First-principles data

[r2SCAN] Y4SbPS2 (P2/m, no. 10): DOS(E_F) = 0.35 per eV per atom
[r2SCAN] SmPd2Ga2 (I4/mmm): unscreened Drude plasma frequency ħω_p = 5.47 eV, lowest principal unscreened plasma frequency = 5.38 eV, ħω of the lowest plasmon = 13.69 eV, quasi-static Q_LSPR (−ε_1/ε_2) at 633 nm = 1.1, solar-weighted absorptance of an optically thick sample = 32 %, luminous transmittance of a 10 nm thick film = 48 %
[r2SCAN] YPd4CuIn2 (R-3m, no. 166): interband part of Im ε(ω) at a photon energy of 0.5 eV = 52, interband part of Im ε(ω) at a photon energy of 0.75 eV = 30, interband part of Im ε(ω) at a photon energy of 1 eV = 22, interband part of Im ε(ω) at a photon energy of 1.25 eV = 19, interband part of Im ε(ω) at a photon energy of 1.5 eV = 16, interband part of Im ε(ω) at a photon energy of 2 eV = 11
[r2SCAN] Sr6CaMg (I4/mmm, no. 139): Sr-4d N(E_F) per eV per Sr atom = 0.83, Ca-3d N(E_F) per eV per Ca atom = 0.58
[r²SCAN+rVV10] La8Sb3AsTe4 (R-3m, no. 166): interband part of Im ε(ω) at a photon energy of 0.5 eV = 6.4, interband part of Im ε(ω) at a photon energy of 0.75 eV = 2.3, interband part of Im ε(ω) at a photon energy of 1 eV = 0.99, interband part of Im ε(ω) at a photon energy of 1.25 eV = 0.60, interband part of Im ε(ω) at a photon energy of 1.5 eV = 0.94, interband part of Im ε(ω) at a photon energy of 2 eV = 4.5
[r2SCAN] Y3Au2Al7 (Cmmm, no. 65): Y-4d N(E_F) per eV per Y atom = 0.87, Au-5d N(E_F) per eV per Au atom = 0.11, Al-3p N(E_F) per eV per Al atom = 0.27
[r2SCAN] CaMgNi3B (P6/mmm): Ca-3d N(E_F) per eV per Ca atom = 0.28, Ni-3d N(E_F) per eV per Ni atom = 0.37, B-2p N(E_F) per eV per B atom = 0.38
[r2SCAN] Sr2TaPt7P3 (I-4m2, no. 119): Pt–P nearest-neighbor distance = 2.36 Å, closest Pt–Pt contact distance = 2.78 Å, Ta–Pt nearest-neighbor distance = 2.78 Å, Sr–P nearest-neighbor distance = 3.07 Å